Computed values

RPBE//r2SCAN+rVV10 gives the reaction GeH4(g) + Cl* → H* + GeH3Cl(g) (exchange with a surface group; the two bonds swap partners) at a surface Si atom on Cl-covered Si0.75Ge0.25(001) 2×1 surface, epitaxially strained by −1.0% to match Si (cell cross-section 2.36 nm² parallel to the surface) (remark: not checked against measurements; one random arrangement of the alloy) an adsorption energy before reaction (negative if bound) of 0.11 eV, a reaction energy (from the separated reactants to the separated products) of 0.03 eV, a reaction energy (from the separated reactants to the adsorbed products, before desorption) of 1.01 eV and a desorption energy of the gaseous product of -0.98 eV.
HSE06-D3(BJ)//r2SCAN+rVV10 with a CCSD(T) cluster correction gives the reaction SiH3CH3(g) + H* → SiH2CH3* + H2(g) (exchange with a surface group; the molecule's Si atom gives one of its own H atoms to the leaving group, and takes the surface's) at a surface Si atom on H-passivated Si(110) (calculated in a cell of 1.25 square nanometers) (remark: not checked against measurements) an adsorption energy before reaction (negative if bound) of -0.24 eV, a reaction energy (from the separated reactants to the separated products) of -0.04 eV, a reaction energy (from the separated reactants to the adsorbed products, before desorption) of -0.08 eV and a desorption energy of the gaseous product of 0.04 eV.
RPBE//r2SCAN+rVV10 gives the etch step (*O)2SiCl2 + HF(g) → (*O)SiCl2F + *OH (HF breaking the Si-O back bond) on low-quartz SiO2 (0001) surface covered with geminal silanols at 9.7 OH groups per nm² (computational cell spanning 1.44 nm² in the surface plane) (remark: not checked against measurements) an adsorption energy before reaction (negative if bound) of -0.15 eV, a reaction energy (from the separated reactants to the product) of 0.35 eV and a reaction energy (from the separated reactants to the product, at the best site found) of -0.22 eV.
HSE06-D3(BJ)//r2SCAN+rVV10 predicts that the reaction O-H* + Si(nPr)Cl3 → O-Si(nPr)Cl2* + HCl (first ligand exchange) on hydroxylated alpha-Al2O3 (0001) surface with 15.3 bridging OH groups per square nanometre (cell cross-section 1.37 nm² parallel to the surface) (remark: not checked against measurements) has an adsorption energy before reaction (negative if bound) of -0.84 eV, a reaction energy (from the separated reactants to the separated products) of -0.41 eV, a reaction energy (from the separated reactants to the separated products, at the best site found) of -0.62 eV, a reaction energy (from the separated reactants to the adsorbed products, before desorption) of -0.90 eV and a desorption energy of the gaseous product of 0.49 eV.